Simulation summary

We ran optB88-vdW on Ga3NSb2 (space group F222) and found that its density of states N(E) averaged over approximately EF ± 0.4 eV is 0.257 states/eV per atom.